Simulation summary

Crystal & System & Method & Remark & Result \\
\hline
amorphous Ga-Zn oxide (Ga:Zn = 1:2) & O atom (bonded to 2 Ga and 1 Zn at 1.83 to 1.96 Å), defect-free, quenched sample 4 & r2SCAN & such values missed their lab check; a learned potential made the glass & ¹⁷O quadrupole coupling constant (C_Q) 5.60 MHz; quadrupole asymmetry parameter η 0.20 \\
amorphous In-Ga oxide (In:Ga = 2:1) & O atom (bonded to 3 In and 1 Ga; 3.07 Å from the defect) at an O vacancy (charge 0; the missing O was bonded to 2 In and 1 Ga; nearest metals Ga at 1.6 Å, In at 1.9 Å, In at 2.6 Å, Ga at 3.1 Å and In at 3.6 Å) & LAK on r²SCAN geometries & such values missed their lab check; a learned potential made the glass & ¹⁷O quadrupole coupling constant (C_Q) 4.09 MHz \\
amorphous ternary oxide containing indium and gallium in a mole ratio of 1 to 5 & O atom (bonded to 1 In and 2 Ga; 3.31 Å from the defect) at interstitial H (charge -1; as a hydroxyl; nearest metals Ga at 2.5 Å, Ga at 2.5 Å, Ga at 2.6 Å, Ga at 2.6 Å and Ga at 2.9 Å) & LAK on r²SCAN geometries & such values missed their lab check; a learned potential made the glass; metals trap two of the electrons, and in HSE06 such forms are almost never as stable as charge +1; includes a lasting rearrangement of the glass & ¹⁷O quadrupole coupling constant (C_Q) 4.75 MHz \\
amorphous ternary oxide containing gallium and zinc in a mole ratio of 2 to 1 & O atom (bonded to 1 Ga and 3 Zn; 3.70 Å from the defect) at an O vacancy (charge 0; the missing O was bonded to 2 Ga and 1 Zn; nearest metals Ga at 1.7 Å, Zn at 1.7 Å, Ga at 2.4 Å, Ga at 3.2 Å and Ga at 3.5 Å) & HSE06 on r²SCAN geometries & such values missed their lab check; a learned potential made the glass & ¹⁷O quadrupole coupling constant (C_Q) -1.98 MHz \\
amorphous indium gallium zinc oxide with an atomic ratio of In:Ga:Zn = 2:1:3 & O atom (bonded to 3 In and 1 Zn; 2.94 Å from the defect) at interstitial H (charge -1; as H on metal; nearest metals Zn at 1.7 Å, Zn at 1.7 Å, Zn at 2.6 Å, Zn at 2.7 Å and Zn at 3.0 Å) & r2SCAN & such values missed their lab check; a learned potential made the glass; usually not the lowest form at this charge; includes a lasting rearrangement of the glass & ¹⁷O quadrupole coupling constant (C_Q) -1.59 MHz; quadrupole asymmetry parameter η 0.57 \\
amorphous indium gallium zinc oxide with an atomic ratio of In:Ga:Zn = 3:2:1 & O atom (bonded to 3 In and 1 Zn; 3.05 Å from the defect) at interstitial H (charge -1; as H on metal; nearest metals Zn at 1.7 Å, In at 1.8 Å, In at 2.6 Å, In at 3.3 Å and Ga at 3.7 Å) & HSE06 on r²SCAN geometries & such values missed their lab check; a learned potential made the glass; usually not the lowest form at this charge & ¹⁷O quadrupole coupling constant (C_Q) -1.09 MHz \\
amorphous indium gallium zinc oxide with an atomic ratio of In:Ga:Zn = 2:3:1 & O atom (bonded to 1 In and 2 Ga at 1.84 to 2.29 Å), melt-quench model no. 7, without defects & HSE06 on r²SCAN geometries & such values missed their lab check; a learned potential made the glass & ¹⁷O quadrupole coupling constant (C_Q) 5.83 MHz \\
amorphous In-Ga-Zn oxide (In:Ga:Zn = 3:1:2) & O atom (neighbours Ga at 1.83 Å (which has 4 O), Zn at 2.06 Å (4 O), In at 2.07 Å (5 O); 3.84 Å from the defect) at an O vacancy holding one H (charge -1; as H on metal; the missing O was bonded to 3 In; nearest metals In at 1.9 Å, In at 2.2 Å, In at 2.2 Å, Zn at 3.5 Å and Zn at 3.5 Å) & LAK on r²SCAN geometries & such values missed their lab check; a learned potential made the glass; it may ionize in a larger cell; metals trap two of the electrons, and in HSE06 such forms are almost never as stable as charge +1; includes a lasting rearrangement of the glass & ¹⁷O quadrupole coupling constant (C_Q) 3.82 MHz; quadrupole asymmetry parameter η 0.52 \\
amorphous ternary oxide containing indium and zinc in a mole ratio of 1 to 5 & O atom (bonded to 2 In and 2 Zn at 1.96 to 2.24 Å), melt-quench model no. 3, without defects & r2SCAN & such values missed their lab check; a learned potential made the glass & ¹⁷O quadrupole coupling constant (C_Q) 2.46 MHz; quadrupole asymmetry parameter η 0.33 \\
amorphous In-Ga-Zn oxide (In:Ga:Zn = 1:1:2) & O atom (bonded to 2 In, 1 Ga and 1 Zn; 2.92 Å from the defect) at an O vacancy (charge +2; the missing O was bonded to 1 In, 1 Ga and 1 Zn; nearest metals In at 2.2 Å, Ga at 2.3 Å, Zn at 2.4 Å, Zn at 3.2 Å and Zn at 3.3 Å) & r2SCAN & such values missed their lab check; a learned potential made the glass & ¹⁷O quadrupole coupling constant (C_Q) -3.03 MHz; quadrupole asymmetry parameter η 0.24 \\
amorphous Ga2O3 & O atom (bonded to 3 Ga at 1.84 to 1.89 Å) (the 3rd highest in coupling of 4 such), defect-free, quenched sample 5 & HSE06 on r²SCAN geometries & such values missed their lab check; a learned potential made the glass & ¹⁷O quadrupole coupling constant (C_Q) 6.05 MHz \\
amorphous ternary oxide containing gallium and zinc in a mole ratio of 1 to 5 & O atom (bonded to 1 Ga and 3 Zn at 1.86 to 2.14 Å), melt-quench model no. 6, without defects & HSE06 on r²SCAN geometries & such values missed their lab check; a learned potential made the glass & ¹⁷O quadrupole coupling constant (C_Q) -1.70 MHz \\
amorphous In-Ga-Zn oxide (In:Ga:Zn = 3:1:1) & O atom (bonded to 3 In and 1 Ga; 2.68 Å from the defect) at an O vacancy (charge +2; the missing O was bonded to 2 In and 1 Ga; nearest metals Ga at 1.7 Å, In at 2.1 Å, In at 2.3 Å, In at 3.2 Å and Ga at 3.3 Å) & LAK on r²SCAN geometries & such values missed their lab check; a learned potential made the glass; the sign means little, as η is near 1 & ¹⁷O quadrupole coupling constant (C_Q) -3.27 MHz \\
amorphous InGaZnO$_4$ (a-InGaZnO$_4$) & O atom (bonded to 1 In and 3 Zn; 2.71 Å from the defect) at an O vacancy with one H 2.2 Å away (charge -1; as H on metal; the missing O was bonded to 1 Ga and 2 Zn; the metals nearest to the vacant site are Zn at 1.6 Å, Ga at 1.7 Å, Zn at 1.7 Å, Zn at 2.7 Å and Zn at 3.3 Å) & r2SCAN & such values missed their lab check; a learned potential made the glass; it may ionize in a larger cell; metals trap two of the electrons, and in HSE06 such forms are almost never as stable as charge +1; the sign means little, as η is near 1 & ¹⁷O quadrupole coupling constant (C_Q) 1.93 MHz; quadrupole asymmetry parameter η 0.97 \\
amorphous ternary oxide containing indium and gallium in a mole ratio of 3 to 1 & O atom (bonded to 2 In and 2 Ga at 1.94 to 2.34 Å), melt-quench model no. 7, without defects & HSE06 on r²SCAN geometries & such values missed their lab check; a learned potential made the glass & ¹⁷O quadrupole coupling constant (C_Q) 2.34 MHz \\
amorphous ternary oxide containing gallium and zinc in a mole ratio of 1 to 1 & O atom (bonded to 1 Ga and 2 Zn at 1.81 to 1.95 Å), melt-quench model no. 3, without defects & r2SCAN & such values missed their lab check; a learned potential made the glass & ¹⁷O quadrupole coupling constant (C_Q) 4.83 MHz; quadrupole asymmetry parameter η 0.25 \\